Relaxed structures from a DFT study of the reaction O-H* + SiMe4 → O-SiMe3* + CH4 (first ligand exchange) on α-cristobalite SiO2(101) with 4.9 single silanols per nm²

They can include metastable forms, forms that only their symmetry keeps from distorting, and reference structures, such as a clean host or a free molecule. Many lattices were held, and may come from another functional. Learned potentials proposed many of the starting structures, and made any amorphous part.

A slab (4 C, 28 H, 64 O and 33 Si atoms), relaxed in r2SCAN+rVV10 with the first 40 atoms held:
129
Lattice="12.8567 0 0 -2.0524 12.6918 0 0 0 27.5" pbc="T T F"
H 7.08 2.814 6
H 3.353 5.987 6
H -0.375 9.16 6
H 8.755 12.333 6
H 1.73 0.184 6.474
H 10.859 3.357 6.474
H 7.132 6.53 6.474
H 3.405 9.703 6.474
O 5.86 1.102 7.332
O 2.133 4.275 7.332
O 11.262 7.448 7.332
O 7.535 10.621 7.332
Si 6.589 2.542 7.355
Si 2.862 5.715 7.355
Si -0.866 8.888 7.355
Si 8.264 12.061 7.355
Si 2.254 0.295 7.843
O 9.267 0.518 7.773
Si 11.383 3.467 7.843
O 5.539 3.691 7.773
Si 7.656 6.64 7.843
O 1.812 6.864 7.773
Si 3.929 9.813 7.843
O 10.941 10.037 7.773
O 0 2.816 7.898
O 9.129 5.989 7.898
O 5.402 9.162 7.898
O 1.675 12.335 7.898
Si 5.232 0.017 8.345
O 2.383 1.84 8.29
Si 1.505 3.19 8.345
O 11.512 5.013 8.29
Si 10.634 6.363 8.345
O 7.785 8.186 8.29
Si 6.907 9.536 8.345
O 4.058 11.358 8.29
O 7.806 2.577 8.414
O 4.078 5.75 8.414
O 0.351 8.923 8.414
O 9.481 12.096 8.414
Si 9.107 1.721 8.853
O 10.41 2.676 8.866
Si 5.378 4.893 8.856
O 6.682 5.847 8.867
Si 1.65 8.067 8.857
O 2.955 9.019 8.867
Si 10.776 11.238 8.851
O -0.773 12.188 8.869
O 5.268 0.633 9.835
O 1.536 3.82 9.829
O 10.669 7.003 9.823
O 6.925 10.174 9.825
O 10.533 10.667 10.344
O 8.918 1.158 10.355
O 5.182 4.33 10.36
O 1.441 7.522 10.367
O 0.099 2.118 11.229
O 9.194 5.318 11.203
O 5.471 8.496 11.232
O 1.738 11.661 11.236
Si 4.606 0.376 11.281
Si 0.868 3.545 11.267
Si 9.984 6.733 11.252
Si 6.253 9.919 11.265
O 3.589 1.591 11.599
O -0.166 4.741 11.598
O 8.961 7.935 11.584
O 5.235 11.121 11.608
Si 9.386 1.365 11.893
Si 5.646 4.528 11.902
Si 1.9 7.694 11.912
Si 11.024 10.838 11.875
O -0.358 10.204 12.042
O 10.859 0.752 12.136
O 7.125 3.931 12.144
O 3.382 7.103 12.135
O 9.505 2.929 12.288
O 5.747 6.091 12.304
O -1.696 12.394 12.294
O 5.749 0.374 12.421
Si 12.41 1.102 12.378
O 2.022 3.565 12.4
Si 8.672 4.308 12.368
O 11.137 6.73 12.388
Si 4.927 7.479 12.38
O 1.99 9.248 12.367
O 7.418 9.926 12.386
Si 1.166 10.639 12.354
Si -0.403 5.86 12.748
Si 8.723 9.044 12.742
O 8.33 0.587 12.829
Si 3.349 2.704 12.754
O 4.605 3.72 12.842
O 0.863 6.865 12.84
O 9.998 10.038 12.841
Si 5.044 12.233 12.781
O -0.217 1.813 13.83
O 8.9 5.045 13.81
O 5.121 8.2 13.831
O 1.338 11.452 13.755
O 8.37 8.29 14.143
H 0.678 1.736 14.192
O 3.018 1.957 14.163
H -0.449 4.198 14.245
H 9.804 5.001 14.155
O -0.743 5.115 14.157
H 8.635 7.362 14.213
H 6.027 8.209 14.174
H 4.801 10.559 14.234
O 4.908 11.518 14.224
H 3.367 1.06 14.259
H -0.868 8.563 14.397
H 1.359 10.96 14.585
H -0.952 11.645 14.863
C -1.149 8.388 15.441
H 10.619 8.281 15.469
H 1.742 9.428 15.624
H -0.703 7.438 15.754
C -1.285 11.42 15.88
H 10.478 11.386 15.862
Si -0.597 9.802 16.528
C 1.293 9.83 16.542
H -0.991 12.259 16.52
H 1.714 10.823 16.739
H 1.657 9.178 17.342
C -1.198 9.55 18.28
H 10.566 9.556 18.324
H -0.854 8.593 18.684
H -0.836 10.34 18.944

A slab (4 C, 28 H, 64 O and 33 Si atoms), relaxed in r2SCAN+rVV10 with the first 40 atoms held:
129
Lattice="12.8567 0 0 -2.0524 12.6918 0 0 0 27.5" pbc="T T F"
H 7.08 2.814 6
H 3.353 5.987 6
H -0.375 9.16 6
H 8.755 12.333 6
H 1.73 0.184 6.474
H 10.859 3.357 6.474
H 7.132 6.53 6.474
H 3.405 9.703 6.474
O 5.86 1.102 7.332
O 2.133 4.275 7.332
O 11.262 7.448 7.332
O 7.535 10.621 7.332
Si 6.589 2.542 7.355
Si 2.862 5.715 7.355
Si -0.866 8.888 7.355
Si 8.264 12.061 7.355
Si 2.254 0.295 7.843
O 9.267 0.518 7.773
Si 11.383 3.467 7.843
O 5.539 3.691 7.773
Si 7.656 6.64 7.843
O 1.812 6.864 7.773
Si 3.929 9.813 7.843
O 10.941 10.037 7.773
O 0 2.816 7.898
O 9.129 5.989 7.898
O 5.402 9.162 7.898
O 1.675 12.335 7.898
Si 5.232 0.017 8.345
O 2.383 1.84 8.29
Si 1.505 3.19 8.345
O 11.512 5.013 8.29
Si 10.634 6.363 8.345
O 7.785 8.186 8.29
Si 6.907 9.536 8.345
O 4.058 11.358 8.29
O 7.806 2.577 8.414
O 4.078 5.75 8.414
O 0.351 8.923 8.414
O 9.481 12.096 8.414
Si 10.774 11.238 8.848
Si 9.108 1.72 8.853
O 10.41 2.677 8.867
Si 5.381 4.895 8.851
O 6.682 5.85 8.866
Si 1.649 8.065 8.853
O 2.953 9.02 8.867
O -0.773 12.187 8.87
O 5.234 0.616 9.849
O 1.534 3.824 9.827
O 10.675 7.01 9.82
O 6.938 10.18 9.823
O 1.449 7.481 10.346
O 10.511 10.66 10.333
O 8.929 1.153 10.356
O 5.204 4.327 10.354
O 0.141 2.099 11.236
O 9.233 5.317 11.208
O 5.474 8.522 11.228
Si 4.618 0.39 11.326
Si 0.879 3.54 11.269
Si 10.008 6.739 11.256
Si 6.275 9.931 11.268
O 1.76 11.677 11.355
O -0.175 4.716 11.615
O 8.974 7.926 11.601
O 5.269 11.142 11.614
O 3.625 1.621 11.67
Si 11.051 10.812 11.848
Si 9.428 1.358 11.886
Si 5.698 4.554 11.88
Si 1.935 7.664 11.88
O -0.341 10.151 11.953
O 10.899 0.736 12.114
O 7.164 3.93 12.133
O 3.417 7.065 12.093
O 9.55 2.923 12.273
O 5.819 6.12 12.257
O 2.029 9.219 12.305
O -1.652 12.363 12.281
O 5.8 0.407 12.428
Si 12.453 1.07 12.373
O 2.037 3.584 12.396
Si 8.715 4.299 12.365
O 11.169 6.748 12.385
Si 4.951 7.48 12.359
O 7.44 9.92 12.39
Si 1.158 10.583 12.389
Si -0.382 5.862 12.744
O 8.382 0.593 12.845
Si 3.385 2.779 12.779
O 4.647 3.788 12.84
O 0.909 6.832 12.821
Si 8.748 9.045 12.752
O 10.031 10.032 12.837
Si 5.086 12.253 12.786
O -0.18 1.753 13.839
O 8.94 5.013 13.817
O 5.111 8.174 13.826
O 1.209 11.189 13.874
H 0.709 1.667 14.213
O 3.065 2.156 14.246
H 9.844 4.966 14.162
O -0.74 5.162 14.173
H 6.013 8.218 14.175
O 8.418 8.316 14.169
H 4.718 10.61 14.248
O 4.958 11.543 14.235
H -0.365 4.288 14.336
H 8.706 7.399 14.265
H 3.804 1.767 14.727
H -1.114 9.222 14.706
H 6.102 2.45 14.779
H 0.4 8.321 14.901
H 5.572 0.828 15.316
C -0.209 9.13 15.315
Si 0.741 10.727 15.405
H -1.255 12.174 15.468
C 5.961 1.796 15.64
H 2.873 9.656 16.024
H 2.212 0.357 16.08
H 6.924 1.622 16.118
C -0.346 12.079 16.074
H -0.518 8.824 16.321
H 5.287 2.268 16.357
C 2.293 10.503 16.405
H 2.935 11.388 16.369
H -0.657 11.858 17.099
H 2.06 10.295 17.453

A slab (4 C, 28 H, 64 O and 33 Si atoms), relaxed in r2SCAN+rVV10 with the first 40 atoms held:
129
Lattice="12.8567 0 0 -2.0524 12.6918 0 0 0 27.5" pbc="T T F"
H 7.08 2.814 6
H 3.353 5.987 6
H -0.375 9.16 6
H 8.755 12.333 6
H 1.73 0.184 6.474
H 10.859 3.357 6.474
H 7.132 6.53 6.474
H 3.405 9.703 6.474
O 5.86 1.102 7.332
O 2.133 4.275 7.332
O 11.262 7.448 7.332
O 7.535 10.621 7.332
Si 6.589 2.542 7.355
Si 2.862 5.715 7.355
Si -0.866 8.888 7.355
Si 8.264 12.061 7.355
Si 2.254 0.295 7.843
O 9.267 0.518 7.773
Si 11.383 3.467 7.843
O 5.539 3.691 7.773
Si 7.656 6.64 7.843
O 1.812 6.864 7.773
Si 3.929 9.813 7.843
O 10.941 10.037 7.773
O 0 2.816 7.898
O 9.129 5.989 7.898
O 5.402 9.162 7.898
O 1.675 12.335 7.898
Si 5.232 0.017 8.345
O 2.383 1.84 8.29
Si 1.505 3.19 8.345
O 11.512 5.013 8.29
Si 10.634 6.363 8.345
O 7.785 8.186 8.29
Si 6.907 9.536 8.345
O 4.058 11.358 8.29
O 7.806 2.577 8.414
O 4.078 5.75 8.414
O 0.351 8.923 8.414
O 9.481 12.096 8.414
Si 9.104 1.719 8.853
O 10.408 2.673 8.866
Si 5.379 4.892 8.854
O 6.681 5.849 8.865
Si 1.651 8.065 8.854
O 2.954 9.021 8.866
Si 10.782 11.239 8.853
O -0.773 12.195 8.865
O 5.246 0.659 9.824
O 1.526 3.828 9.825
O 10.648 7.002 9.826
O 6.928 10.176 9.825
O 8.895 1.144 10.35
O 5.188 4.321 10.354
O 1.452 7.489 10.351
O 10.601 10.668 10.354
O 0.036 2.183 11.232
O 9.184 5.342 11.245
O 5.452 8.516 11.23
O 1.729 11.692 11.24
Si 4.565 0.419 11.262
Si 0.839 3.591 11.262
Si 9.972 6.758 11.267
Si 6.24 9.931 11.259
O 3.549 1.629 11.592
O -0.174 4.807 11.582
O 8.957 7.972 11.599
O 5.222 11.143 11.582
Si 9.365 1.351 11.887
Si 5.648 4.534 11.895
Si 1.917 7.698 11.89
Si 11.054 10.895 11.895
O 10.838 0.739 12.12
O 3.391 7.095 12.136
O 7.118 3.927 12.155
O -0.334 10.292 12.178
O 9.486 2.916 12.267
O 5.766 6.101 12.271
O 2.03 9.265 12.263
O -1.69 12.463 12.264
O 5.726 0.44 12.39
Si 12.377 1.143 12.371
O 1.992 3.603 12.398
Si 8.667 4.302 12.387
O 11.131 6.781 12.398
Si 4.935 7.481 12.375
O 7.391 9.949 12.397
Si 1.22 10.655 12.388
Si 3.319 2.746 12.749
Si -0.404 5.913 12.747
Si 8.723 9.098 12.742
Si 4.991 12.258 12.737
O 8.317 0.559 12.835
O 4.586 3.751 12.831
O 0.869 6.906 12.835
O 9.983 10.11 12.822
O -0.28 1.849 13.827
O 8.907 4.986 13.847
O 5.159 8.182 13.832
O 1.491 11.335 13.846
H 2.413 11.309 14.148
O 4.627 11.522 14.145
O 2.994 2.02 14.169
H 9.814 4.942 14.183
O -0.749 5.162 14.151
H 6.054 8.114 14.192
O 8.395 8.39 14.173
H 3.396 1.16 14.334
H 0.559 1.666 14.271
H -0.398 4.27 14.272
H 5.001 10.646 14.301
H 8.808 7.538 14.359
H 11.398 8.637 14.511
H 0.231 8.934 14.914
H 10.422 11.59 15.037
H -0.697 11.93 15.095
C -0.751 8.707 15.342
C -1.566 11.651 15.699
H -0.683 7.721 15.813
H -1.754 12.453 16.42
Si -1.262 10.02 16.574
H 9.213 9.343 16.72
H 1.035 10.583 17.326
C 10.025 9.485 17.441
C 0.119 10.244 17.82
H 10.166 8.539 17.973
H 9.694 10.229 18.172
H 0.35 9.305 18.332
H -0.139 10.983 18.583

A slab (4 C, 28 H, 64 O and 33 Si atoms), relaxed in r2SCAN+rVV10 with the first 40 atoms held:
129
Lattice="12.8567 0 0 -2.0524 12.6918 0 0 0 27.5" pbc="T T F"
H 7.08 2.814 6
H 3.353 5.987 6
H -0.375 9.16 6
H 8.755 12.333 6
H 1.73 0.184 6.474
H 10.859 3.357 6.474
H 7.132 6.53 6.474
H 3.405 9.703 6.474
O 5.86 1.102 7.332
O 2.133 4.275 7.332
O 11.262 7.448 7.332
O 7.535 10.621 7.332
Si 6.589 2.542 7.355
Si 2.862 5.715 7.355
Si -0.866 8.888 7.355
Si 8.264 12.061 7.355
Si 2.254 0.295 7.843
O 9.267 0.518 7.773
Si 11.383 3.467 7.843
O 5.539 3.691 7.773
Si 7.656 6.64 7.843
O 1.812 6.864 7.773
Si 3.929 9.813 7.843
O 10.941 10.037 7.773
O 0 2.816 7.898
O 9.129 5.989 7.898
O 5.402 9.162 7.898
O 1.675 12.335 7.898
Si 5.232 0.017 8.345
O 2.383 1.84 8.29
Si 1.505 3.19 8.345
O 11.512 5.013 8.29
Si 10.634 6.363 8.345
O 7.785 8.186 8.29
Si 6.907 9.536 8.345
O 4.058 11.358 8.29
O 7.806 2.577 8.414
O 4.078 5.75 8.414
O 0.351 8.923 8.414
O 9.481 12.096 8.414
Si 9.106 1.719 8.855
O 10.408 2.675 8.865
Si 5.38 4.894 8.851
O 6.681 5.85 8.864
Si 1.651 8.065 8.853
O 2.953 9.021 8.865
Si 10.779 11.237 8.854
O -0.774 12.192 8.866
O 5.228 0.643 9.837
O 1.521 3.831 9.823
O 10.658 7.014 9.819
O 6.938 10.181 9.82
O 1.459 7.476 10.346
O 10.569 10.661 10.349
O 8.915 1.153 10.358
O 5.197 4.328 10.353
O 0.059 2.166 11.241
O 9.195 5.346 11.217
O 5.433 8.541 11.217
Si 6.241 9.946 11.249
Si 4.563 0.424 11.292
Si 0.836 3.588 11.259
Si 9.974 6.768 11.253
O 1.708 11.71 11.293
O 3.572 1.653 11.635
O -0.187 4.797 11.579
O 8.948 7.972 11.579
O 5.237 11.171 11.555
Si 9.379 1.367 11.898
Si 5.663 4.564 11.887
Si 1.921 7.696 11.884
Si 11.039 10.864 11.887
O 3.396 7.095 12.146
O -0.352 10.239 12.118
O 10.85 0.759 12.155
O 7.131 3.953 12.155
O 5.787 6.134 12.25
O 2.035 9.265 12.242
O 9.494 2.933 12.275
O -1.693 12.43 12.263
O 5.733 0.435 12.415
Si 12.401 1.126 12.384
O 1.991 3.625 12.39
Si 8.682 4.324 12.376
O 11.13 6.792 12.386
Si 4.938 7.501 12.367
O 7.388 9.95 12.391
Si 1.187 10.632 12.396
Si -0.409 5.917 12.732
Si 8.711 9.083 12.737
Si 5.009 12.258 12.736
O 8.319 0.582 12.839
Si 3.329 2.796 12.763
O 4.594 3.801 12.828
O 0.867 6.905 12.827
O 9.979 10.083 12.832
O -0.215 1.814 13.843
O 8.942 5.039 13.821
O 5.175 8.204 13.822
O 1.357 11.247 13.888
H 9.858 5.001 14.137
O -0.772 5.187 14.144
O 8.357 8.34 14.143
O 4.708 11.488 14.138
H 0.688 1.753 14.19
O 2.968 2.151 14.209
H 6.081 8.151 14.161
H 5.012 10.575 14.221
H -0.384 4.319 14.311
H 8.718 7.455 14.281
H 2.247 11.242 14.263
H 3.579 1.536 14.632
H 6.629 2.849 14.575
H 5.107 0.429 15.356
C 6.493 3.245 15.587
H 5.554 3.809 15.591
H 8.225 0.457 15.762
H 7.309 3.951 15.768
C 5.043 0.72 16.411
H 4.081 1.209 16.603
C 8.085 0.909 16.747
Si 6.478 1.858 16.837
H 8.941 1.565 16.937
H 3.002 12.484 16.992
H 8.117 0.103 17.487
C 6.233 2.544 18.561
H 5.305 3.119 18.632
H 7.056 3.21 18.84
H 6.187 1.747 19.308

A slab (4 C, 28 H, 64 O and 33 Si atoms), relaxed in r2SCAN+rVV10 with the first 40 atoms held:
129
Lattice="12.8567 0 0 -2.0524 12.6918 0 0 0 27.5" pbc="T T F"
H 7.08 2.814 6
H 3.353 5.987 6
H -0.375 9.16 6
H 8.755 12.333 6
H 1.73 0.184 6.474
H 10.859 3.357 6.474
H 7.132 6.53 6.474
H 3.405 9.703 6.474
O 5.86 1.102 7.332
O 2.133 4.275 7.332
O 11.262 7.448 7.332
O 7.535 10.621 7.332
Si 6.589 2.542 7.355
Si 2.862 5.715 7.355
Si -0.866 8.888 7.355
Si 8.264 12.061 7.355
Si 2.254 0.295 7.843
O 9.267 0.518 7.773
Si 11.383 3.467 7.843
O 5.539 3.691 7.773
Si 7.656 6.64 7.843
O 1.812 6.864 7.773
Si 3.929 9.813 7.843
O 10.941 10.037 7.773
O 0 2.816 7.898
O 9.129 5.989 7.898
O 5.402 9.162 7.898
O 1.675 12.335 7.898
Si 5.232 0.017 8.345
O 2.383 1.84 8.29
Si 1.505 3.19 8.345
O 11.512 5.013 8.29
Si 10.634 6.363 8.345
O 7.785 8.186 8.29
Si 6.907 9.536 8.345
O 4.058 11.358 8.29
O 7.806 2.577 8.414
O 4.078 5.75 8.414
O 0.351 8.923 8.414
O 9.481 12.096 8.414
Si 9.105 1.719 8.854
O 10.407 2.675 8.865
Si 5.378 4.892 8.853
O 6.681 5.848 8.865
Si 1.651 8.064 8.852
O 2.953 9.021 8.866
Si 10.782 11.238 8.855
O -0.774 12.195 8.865
O 5.238 0.67 9.822
O 1.525 3.84 9.819
O 10.651 7.006 9.824
O 6.926 10.176 9.824
O 1.456 7.471 10.343
O 8.908 1.149 10.354
O 5.186 4.322 10.354
O 10.601 10.663 10.355
O 0.037 2.193 11.222
O 9.176 5.359 11.241
O 5.445 8.531 11.238
O 1.719 11.708 11.229
Si 4.559 0.433 11.262
Si 0.833 3.605 11.252
Si 9.968 6.773 11.262
Si 6.241 9.942 11.261
O 3.546 1.641 11.612
O -0.18 4.821 11.572
O 8.956 7.989 11.588
O 5.229 11.16 11.581
Si 9.371 1.368 11.893
Si 5.647 4.543 11.893
Si 1.918 7.699 11.88
Si 11.053 10.895 11.897
O 10.843 0.764 12.149
O 3.39 7.096 12.146
O 7.117 3.936 12.157
O 2.037 9.271 12.219
O -0.333 10.295 12.183
O -1.691 12.468 12.245
O 9.487 2.936 12.264
O 5.768 6.111 12.262
O 5.724 0.45 12.386
Si 12.389 1.155 12.37
O 1.988 3.629 12.385
Si 8.664 4.319 12.384
O 11.124 6.795 12.396
Si 4.934 7.488 12.379
O 7.394 9.962 12.397
Si 1.225 10.656 12.37
Si -0.41 5.927 12.737
Si 8.724 9.105 12.743
Si 4.992 12.275 12.735
O 8.315 0.579 12.837
Si 3.31 2.772 12.753
O 4.586 3.764 12.836
O 0.86 6.926 12.832
O 9.987 10.113 12.832
O -0.228 1.861 13.821
O 8.903 5.007 13.844
O 5.162 8.179 13.839
O 1.514 11.312 13.831
O -0.758 5.182 14.144
H 2.443 11.306 14.113
O 4.625 11.541 14.144
H 0.665 1.764 14.186
O 2.932 2.091 14.181
H 9.81 4.958 14.18
H 6.065 8.129 14.185
O 8.387 8.375 14.16
H -0.381 4.306 14.289
H 8.757 7.497 14.308
H 5.014 10.675 14.314
H 3.429 1.33 14.5
H -0.839 11.883 14.785
H 10.785 10.989 15.677
C -1.336 11.796 15.755
H 0.165 0.032 15.94
H 1.087 9.634 15.887
H 1.943 12.565 16.143
H 2.942 1.061 16.941
C 0.637 9.742 16.878
C 3.345 0.045 17.008
H -0.138 8.976 16.974
Si -0.079 11.457 17.098
H 1.408 9.526 17.625
H 3.982 0.007 17.897
C -0.908 11.586 18.772
H -1.739 10.878 18.861
H -1.312 12.589 18.938
H -0.206 11.375 19.585

A slab (4 C, 28 H, 64 O and 33 Si atoms), relaxed in r2SCAN+rVV10 with the first 40 atoms held:
129
Lattice="12.8567 0 0 -2.0524 12.6918 0 0 0 27.5" pbc="T T F"
H 7.08 2.814 6
H 3.353 5.987 6
H -0.375 9.16 6
H 8.755 12.333 6
H 1.73 0.184 6.474
H 10.859 3.357 6.474
H 7.132 6.53 6.474
H 3.405 9.703 6.474
O 5.86 1.102 7.332
O 2.133 4.275 7.332
O 11.262 7.448 7.332
O 7.535 10.621 7.332
Si 6.589 2.542 7.355
Si 2.862 5.715 7.355
Si -0.866 8.888 7.355
Si 8.264 12.061 7.355
Si 2.254 0.294 7.843
O 9.266 0.518 7.774
Si 11.383 3.467 7.843
O 5.539 3.691 7.774
Si 7.656 6.64 7.843
O 1.812 6.864 7.774
Si 3.929 9.813 7.843
O 10.942 10.037 7.774
O 0 2.816 7.898
O 9.129 5.989 7.898
O 5.402 9.162 7.898
O 1.675 12.335 7.898
Si 5.232 0.017 8.345
O 2.383 1.84 8.29
Si 1.505 3.19 8.345
O 11.512 5.013 8.29
Si 10.634 6.363 8.345
O 7.785 8.186 8.29
Si 6.907 9.536 8.345
O 4.058 11.358 8.29
O 7.806 2.577 8.414
O 4.078 5.75 8.414
O 0.351 8.923 8.414
O 9.48 12.096 8.414
Si 9.1 1.718 8.852
O 10.409 2.668 8.868
Si 5.381 4.893 8.853
O 6.681 5.851 8.865
Si 1.651 8.066 8.856
O 2.955 9.021 8.866
Si 10.78 11.239 8.851
O -0.774 12.195 8.868
O 5.253 0.662 9.822
O 1.525 3.796 9.843
O 10.659 7.003 9.826
O 6.941 10.182 9.821
O 8.856 1.143 10.341
O 10.586 10.661 10.348
O 5.204 4.327 10.355
O 1.458 7.507 10.361
O 9.241 5.305 11.239
O 5.464 8.51 11.205
O 1.727 11.699 11.228
Si 4.577 0.421 11.261
O 0.024 2.199 11.311
Si 0.874 3.581 11.303
Si 9.996 6.739 11.268
Si 6.252 9.925 11.25
O 3.568 1.632 11.6
O -0.112 4.823 11.617
O 8.956 7.93 11.604
O 5.23 11.128 11.58
Si 9.358 1.318 11.87
Si 5.676 4.547 11.891
Si 1.934 7.724 11.897
Si 11.047 10.871 11.885
O 10.824 0.667 12.03
O 7.148 3.938 12.147
O 3.405 7.111 12.139
O -0.334 10.272 12.141
O 9.503 2.876 12.274
O 5.791 6.116 12.267
O 2.05 9.292 12.275
O -1.705 12.434 12.28
O 5.737 0.419 12.387
Si 12.341 1.106 12.375
O 2.03 3.572 12.433
Si 8.704 4.277 12.383
O 11.154 6.783 12.397
Si 4.953 7.489 12.364
O 7.403 9.927 12.39
Si 1.21 10.667 12.371
Si 8.726 9.065 12.738
Si 4.996 12.235 12.742
O 8.324 0.535 12.84
Si 3.379 2.736 12.781
O 4.614 3.781 12.83
Si -0.372 5.937 12.764
O 9.992 10.071 12.819
O 0.887 6.949 12.856
O 12.495 1.785 13.845
O 8.952 4.967 13.841
O 5.182 8.209 13.813
O 1.416 11.372 13.832
O 4.644 11.487 14.146
H 3.173 1.053 14.229
O 3.25 2.014 14.221
H 9.865 4.934 14.164
O -0.727 5.212 14.18
H 6.083 8.154 14.164
O 8.396 8.361 14.172
H 4.943 10.574 14.245
H 2.33 11.391 14.157
H 8.763 7.483 14.331
H -0.282 4.379 14.375
H 12.626 1.176 14.583
H 11.299 8.661 14.624
H 0.123 9.122 14.899
H 10.155 11.599 15.038
H -0.986 12.074 15.022
C -0.81 8.847 15.4
C -1.817 11.759 15.662
H -0.633 7.905 15.93
H 10.824 12.556 16.384
Si -1.359 10.184 16.587
H 9.179 9.352 16.86
H 0.907 10.98 17.193
C 10 9.598 17.541
C 0.05 10.588 17.75
H 10.228 8.7 18.124
H 9.638 10.36 18.238
H 0.389 9.702 18.295
H -0.237 11.343 18.488

A slab (16 H, 64 O and 32 Si atoms), relaxed in r2SCAN+rVV10 with the first 40 atoms held:
112
Lattice="12.8567 0 0 -2.0524 12.6918 0 0 0 27.5" pbc="T T F"
H 7.08 2.814 6
H 3.353 5.987 6
H -0.375 9.16 6
H 8.755 12.333 6
H 1.73 0.184 6.474
H 10.859 3.357 6.474
H 7.132 6.53 6.474
H 3.405 9.703 6.474
O 5.86 1.102 7.332
O 2.133 4.275 7.332
O 11.262 7.448 7.332
O 7.535 10.621 7.332
Si 6.589 2.542 7.355
Si 2.862 5.715 7.355
Si -0.866 8.888 7.355
Si 8.264 12.061 7.355
Si 2.254 0.294 7.843
O 9.266 0.518 7.774
Si 11.383 3.467 7.843
O 5.539 3.691 7.774
Si 7.656 6.64 7.843
O 1.812 6.864 7.774
Si 3.929 9.813 7.843
O 10.942 10.037 7.774
O 0 2.816 7.898
O 9.129 5.989 7.898
O 5.402 9.162 7.898
O 1.675 12.335 7.898
Si 5.232 0.017 8.345
O 2.383 1.84 8.29
Si 1.505 3.19 8.345
O 11.512 5.013 8.29
Si 10.634 6.363 8.345
O 7.785 8.186 8.29
Si 6.907 9.536 8.345
O 4.058 11.358 8.29
O 7.806 2.577 8.414
O 4.078 5.75 8.414
O 0.351 8.923 8.414
O 9.48 12.096 8.414
Si 9.1 1.718 8.85
O 10.409 2.667 8.869
Si 5.381 4.893 8.853
O 6.682 5.85 8.865
Si 1.652 8.066 8.855
O 2.955 9.021 8.866
Si 10.779 11.24 8.855
O -0.774 12.194 8.868
O 5.254 0.662 9.822
O 1.53 3.795 9.842
O 10.663 7.001 9.826
O 6.942 10.184 9.82
O 8.851 1.139 10.337
O 5.202 4.325 10.353
O 1.461 7.502 10.358
O 10.581 10.681 10.362
O 9.244 5.3 11.236
O 5.478 8.505 11.206
O 1.735 11.693 11.225
Si 4.581 0.415 11.262
O 0.055 2.173 11.306
Si 0.885 3.569 11.303
Si 10 6.733 11.268
Si 6.262 9.922 11.253
O 3.571 1.625 11.604
O -0.115 4.801 11.618
O 8.962 7.925 11.605
O 5.235 11.12 11.586
Si 9.356 1.313 11.863
Si 5.678 4.542 11.888
Si 1.94 7.719 11.893
Si 11.046 10.865 11.903
O 10.824 0.66 12.013
O 7.151 3.929 12.135
O 3.413 7.11 12.135
O -0.329 10.272 12.133
O 9.508 2.87 12.267
O 5.797 6.109 12.266
O 2.052 9.285 12.273
O -1.72 12.422 12.339
O 5.744 0.415 12.385
Si 12.336 1.103 12.371
O 2.038 3.57 12.434
Si 8.706 4.27 12.376
O 11.159 6.77 12.397
Si 4.962 7.484 12.364
O 7.418 9.931 12.385
Si 1.215 10.663 12.371
Si 8.731 9.055 12.745
Si 5 12.23 12.745
O 8.329 0.53 12.841
Si 3.386 2.731 12.784
O 4.621 3.773 12.831
Si -0.366 5.924 12.759
O 0.892 6.937 12.848
O 10.007 10.046 12.838
O 12.458 1.842 13.82
O 8.949 4.954 13.837
O 5.19 8.202 13.813
O 1.416 11.371 13.828
H 3.161 1.053 14.237
O 3.25 2.013 14.225
H 9.861 4.92 14.163
O -0.715 5.21 14.181
H 6.094 8.15 14.16
O 8.37 8.342 14.165
H 2.322 11.375 14.17
O 4.652 11.487 14.152
H 8.743 7.468 14.331
H 4.949 10.573 14.252
H -0.247 4.392 14.387
H 12.356 1.306 14.61
